Pt5Ag3 (space group Amm2), biaxially strained by -1% in the (001) plane by PET-OMat-S (machine-learned potential) => elastic strain energy 2.342 meV atom⁻¹, average in-plane stress (tensile positive) -2.303 GPa
ordered Zr0.5Hf0.5SeTe (space group P2/m), uniaxial strain ∥ [100]: +1.5% by r2SCAN+rVV10+SOC => elastic strain energy 0.603 meV atom⁻¹, applied uniaxial stress (σ > 0 for tension) 0.440 GPa
SrNiGe2 (space group Cmcm), (010) biaxial strain, ε∥ = +2.4%, ε⊥ = 0 by PET-OMat-S (machine-learned potential) => elastic strain energy 10.57 meV atom⁻¹, average in-plane stress (tensile positive) 3.260 GPa
Ag2SiTe3 (space group Imm2), +1.5% uniaxial strain along [100], other dimensions held by PET-MAD-S 1.6 (machine-learned potential) => elastic strain energy 1.193 meV atom⁻¹, applied uniaxial stress (σ > 0 for tension) 0.850 GPa
Zr3Ni4Ge4 (space group Immm), -1.2% biaxial strain in the (001) plane by SevenNet-l3i5 (machine-learned potential) => elastic strain energy 3.938 meV atom⁻¹, average in-plane stress (tensile positive) -3.523 GPa
K2PbCl4 (space group C2/m), -0.8% biaxial strain in the (001) plane by PET-OMAD-S (machine-learned potential) => elastic strain energy 0.327 meV atom⁻¹, average in-plane stress (tensile positive) -0.213 GPa
ordered In0.6Ga0.4As (space group C2), (100) biaxial strain, ε∥ = +2.4%, ε⊥ = 0 by r2SCAN => elastic strain energy 12.58 meV atom⁻¹, average in-plane stress (tensile positive) 3.079 GPa
RhCo3Ni2Ga6 (space group I4/mmm), (110) biaxial strain, ε∥ = +3%, ε⊥ = 0 by SevenNet-0 (machine-learned potential) => elastic strain energy 20.82 meV atom⁻¹, average in-plane stress (tensile positive) 8.103 GPa
NiSi (space group Pmmn), sheared by +1.8% between the [010] and [100] axes by PET-MAD-S 1.6 (machine-learned potential) => elastic strain energy 1.148 meV atom⁻¹, τ_shear 1.802 GPa
Rb2KAs (space group P63/mmc), biaxially strained by -0.5% in the (0001) plane by MACE-MPA-0 (machine-learned potential) => elastic strain energy 0.240 meV atom⁻¹, average in-plane stress (tensile positive) -0.189 GPa
Pd2TeSeS2 (space group P1), -1% biaxial strain in the (001) plane by r2SCAN => elastic strain energy 1.988 meV atom⁻¹, average in-plane stress (tensile positive) -1.369 GPa
delta-GaSe (space group P63mc), uniaxial strain ∥ [1-100]: -2.4% by PET-OMAD-S+D3(BJ) (machine-learned potential) => elastic strain energy 3.708 meV atom⁻¹, applied uniaxial stress (σ > 0 for tension) -2.191 GPa